Computed values

PET-OMAD-S+D3(BJ) (machine-learned potential) run on Cd5Se3Te2 in Imm2, under biaxial strain of -1.6% in the (010) plane finished: total energy per atom referenced to zero strain = 3.318 meV atom⁻¹, ⟨σ_∥⟩ (tension positive) = -1.123 GPa
PET-OMAD-S (machine-learned potential) run on zinc-blende MgTe, -3% biaxial strain parallel to (111), zero out-of-plane strain finished: total energy per atom referenced to zero strain = 15.32 meV atom⁻¹, ⟨σ_∥⟩ (tension positive) = -2.627 GPa
DFT (r2SCAN) run on BaPbF6 in R-3, under +6.75% shear between [1-100] and [0001] finished: total energy per atom referenced to zero strain = 3.392 meV atom⁻¹, tangential stress = 1.086 GPa
GFN1-xTB (tight binding) run on SnSi2Ge3 in I-4m2, -2% [001] uniaxial strain finished: total energy per atom referenced to zero strain = 1.796 meV atom⁻¹, applied uniaxial stress (σ > 0 for tension) = -1.146 GPa
DFT (r2SCAN) run on Mg2Cd3Te5 in R3m, under biaxial strain of -2% in the (10-10) plane finished: total energy per atom referenced to zero strain = 5.161 meV atom⁻¹, ⟨σ_∥⟩ (tension positive) = -1.197 GPa
EAM (force field) run on L10 NiFe in P4/mmm, under +3.6% shear between [001] and [100] finished: total energy per atom referenced to zero strain = 4.668 meV atom⁻¹, tangential stress = 3.652 GPa
PET-MAD-S 1.6 (machine-learned potential) run on Rb2AgRhH6 in P-3m1, -4.5% biaxial strain parallel to (0001), zero out-of-plane strain finished: total energy per atom referenced to zero strain = 11.50 meV atom⁻¹, ⟨σ_∥⟩ (tension positive) = -2.753 GPa
DFT-PBEsol run on InAlPAs in Pmm2, +3% biaxial strain parallel to (001), zero out-of-plane strain finished: total energy per atom referenced to zero strain = 19.64 meV atom⁻¹, ⟨σ_∥⟩ (tension positive) = 4.125 GPa
BEEF-vdW run on ZrS2Br2 in C2/m, under biaxial strain of +1% in the (001) plane finished: total energy per atom referenced to zero strain = 1.160 meV atom⁻¹, ⟨σ_∥⟩ (tension positive) = 0.698 GPa
PET-OMat-S (machine-learned potential) run on ZnSnBi2 in I-42d, -1.5% [001] uniaxial strain finished: total energy per atom referenced to zero strain = 0.621 meV atom⁻¹, applied uniaxial stress (σ > 0 for tension) = -0.330 GPa
optB88-vdW run on InGa2P2As in I-4m2, under biaxial strain of +3.6% in the (001) plane finished: total energy per atom referenced to zero strain = 17.91 meV atom⁻¹, ⟨σ_∥⟩ (tension positive) = 3.252 GPa
rSCAN run on Sc3AlN4 in Pm-3m, under biaxial strain of +3% in the (001) plane finished: total energy per atom referenced to zero strain = 24.02 meV atom⁻¹, ⟨σ_∥⟩ (tension positive) = 11.52 GPa